Computed values

With DFT-HSE06, we obtain for NbSi (space group Cmcm) (remark: doubtful: it includes the strain energy of another functional's geometry) a formation energy of -0.7 eV per atom. With RPA@r²SCAN, we obtain for AuRh₃Ta₄ (space group I4/mmm) a formation energy of -0.4 eV per atom. With MS-PBEl, we obtain for Al₂B₄AsP₅ (space group Cm) (remark: doubtful: it includes the strain energy of another functional's geometry) a formation energy of -0.3 eV per atom. With DFT-r2SCAN, we obtain for Ca3MgN (space group Pm-3m) a formation energy of -0.5 eV per atom. Calculations on Al2Ga3P4Sb (space group R3m) with SevenNet-l3i5 (machine-learned potential) yield a formation energy of -0.4 eV per atom. Calculations on AgAuCl₆ (space group R-3) with PET-MAD-S 1.6 (machine-learned potential) yield a formation energy of -0.3 eV per atom. With DFT-HSE06, we obtain for Os₂SrO₆ (space group P-31m) a formation energy of -1.3 eV per atom. Calculations on CuIrY₂C (space group P4/mmm) with DFT-PBEsol yield a formation energy of -0.5 eV per atom. With optB86b-vdW, we obtain for Zn₂NbSi (space group P4/mmm) a formation energy of -0.1 eV per atom. With rev-vdW-DF2, we obtain for Ta₄Hf₄Se₃S (space group I4mm) (remark: doubtful: it includes the strain energy of another functional's geometry) a formation energy of -0.8 eV per atom. Calculations on Pb₃Ge₂Se₂Te₃ (space group Imm2) with r²SCAN+rVV10 yield a formation energy of -0.3 eV per atom. Calculations on Sn3Ge2Si7 (space group Cm) with DFT-PBEsol yield a formation energy of 0.1 eV per atom. With optB86b-vdW, we obtain for AlB₃SbAs₃ (space group Cm) (remark: doubtful: it includes the strain energy of another functional's geometry) a formation energy of 0.2 eV per atom. Calculations on ZnMg₂O₃ (space group Cc) with SevenNet-0 (machine-learned potential) yield a formation energy of -2.3 eV per atom. Calculations on Rh₂Mo (space group P6₃/mmc) with SevenNet-0 (machine-learned potential) yield a formation energy of -0.2 eV per atom. Calculations on AlGaIn₂As₄ (space group P-4m2) with DFT-PBEsol yield a formation energy of -0.3 eV per atom. Calculations on Y₄GeO₈ (space group C2/m) with DFT-PBEsol yield a formation energy of -3.1 eV per atom. Calculations on PbSn₂Si₅ (space group Cmm2) with DFT-HSE06 (remark: doubtful: it includes the strain energy of another functional's geometry) yield a formation energy of 0.2 eV per atom. With DFT-r2SCAN, we obtain for Ga2B2N2SbAs (space group Cm) a formation energy of -0.1 eV per atom. With DFT-PBEsol, we obtain for Ga₂MgO₄ (space group Cmcm) a formation energy of -2.1 eV per atom. With PBEsol+SOC, we obtain for Hf4AgZnN2 (space group P-6m2) (remark: doubtful: it includes the strain energy of another functional's geometry) a formation energy of -1.0 eV per atom. With DFT-HSE06, we obtain for ZnCa₂F₆ (space group P-3m1) a formation energy of -3.4 eV per atom. Calculations on Sc2Se2Te (space group Immm) with WC (remark: doubtful: it includes the strain energy of another functional's geometry) yield a formation energy of -1.5 eV per atom. With DFT-HSE06, we obtain for CaCu2GeSi (space group I4mm) (remark: doubtful: it includes the strain energy of another functional's geometry) a formation energy of -0.4 eV per atom.